With LAK ΔSCF on r2SCAN geometries, we obtain for an O atom (neighbours Zn at 1.94 Å (which has 4 O), Zn at 1.99 Å (4 O), Zn at 2.10 Å (5 O), In at 2.15 Å (6 O); 3.1 Å from the defect) at an O vacancy (charge +2; the missing O was bonded to 4 Zn; nearest metals Zn at 2.2 Å, Zn at 2.2 Å, Zn at 2.3 Å, Zn at 2.6 Å and In at 2.9 Å) in amorphous In-Zn oxide (In:Zn = 1:5) (remark: not checked against measurements; a learned potential made the glass; without the cell's charged background, about 0.2 eV higher per unit of positive charge) an O 1s core-level shift (CLS) from the mean O binding energy in the pristine film of -0.15 eV.
Calculations on an O atom (bonded to 2 Si at 1.62 Å with an angle of 138°; 2.2 Å from the defect's centre; 1.8 Å into the amorphous SiO2 from the interface) at a Si dangling bond (backed by two O and one Si) with added Cl (charge 0; 1.8 Å into the amorphous SiO2 from the interface) in a stack of SiO2/Si0.75Ge0.25(110) stack with the Si0.75Ge0.25 coherently strained to silicon with HSE06 ΔSCF (remark: atoms' shifts narrowly missed their lab check; one small model of the interface) yield an O 1s BE shift (reference: mean peak position inside the amorphous SiO2, defect absent) of -0.43 eV.
Calculations on an O atom (bonded to 3 Al at 1.88 to 1.95 Å and 1 Zn at 2.22 Å; 5.1 Å from the defect's centre; 0.6 Å into the amorphous Al2O3 from the interface) at an O vacancy (charge 0; 1.0 Å into the amorphous InGaZn4O7 from the interface) in a stack of amorphous Al2O3 on amorphous InGaZn4O7 with HSE06 ΔSCF (remark: atoms' shifts narrowly missed their lab check; one small model of the interface; includes a wider rearrangement of the stack; atoms move off their sites) yield an O 1s BE shift (reference: mean peak position inside the amorphous Al2O3, defect absent) of 1.56 eV.
With r2SCAN ΔSCF on HSE06 geometries, we obtain for an O atom (bonded to 1 W at 1.82 Å, 1 Ga at 1.94 Å and 1 In at 2.40 Å; bonded to the added W; 2.5 Å into the amorphous InGaZnO4 from the interface) at W on Ga's site with added F (charge +2; at the interface) in a stack of a-Al2O3 on a-InGaZnO4 (remark: atoms' shifts narrowly missed their lab check; one small model of the interface; includes a wider rearrangement of the stack; atoms move off their sites) an O 1s BE shift (reference: mean peak position inside the amorphous InGaZnO4, defect absent) of 1.86 eV.